Simulation summary

formula, space group, case, theory, remark, surface energy γ [J/m^2]
Ti2Nb2CN3, C2/m, "(010) surface, 4.6 Å film", PET-OMat-S (machine-learned potential), -, 2.59
BeHgS2, R3m, "(11-20) surface, 7.5 Å film", MACE-MPA-0 (machine-learned potential), -, 0.05
TiCoAgAl(110) slab, P4mm, thickness t = 4.0 Å, GGA-PBEsol, -, 1.66
Ti3V2C5(010) slab, C2/m, thickness t = 4.2 Å, HSE06 hybrid DFT, doubtful: it includes the strain energy of another functional's geometry, 1.83
Ba3Ti2O6(101) slab, I4/mmm, thickness t = 7.8 Å, HSE06 hybrid DFT, doubtful: it includes the strain energy of another functional's geometry, 0.84
TaW, Fd-3m, "(110) surface, 4.5 Å film", HSE06 hybrid DFT, doubtful: it includes the strain energy of another functional's geometry, 3.07
Ni3CuAl2(110) slab, P4/mmm, thickness t = 8.2 Å, MS-B86bl, doubtful: it includes the strain energy of another functional's geometry, 1.75
Au8Ag(110) slab, I4/mmm, thickness t = 12.2 Å, MS0, doubtful: it includes the strain energy of another functional's geometry, 1.10
NbTe4, P4/mcc, "(100) surface, 13.0 Å film", HISS+SOC, -, 0.12
ordered Ni2Ge0.5Si0.5(100) slab, Pmn21, thickness t = 7.5 Å, BLYP, doubtful: it includes the strain energy of another functional's geometry, 0.82
Mg2Rh3Ge2, R-3m, "(10-11) surface, 7.2 Å film", r2SCAN+SOC, doubtful: it includes the strain energy of another functional's geometry, 1.64
LaSn(001) slab, Cmcm, thickness t = 11.0 Å, r2SCAN meta-GGA, -, 0.81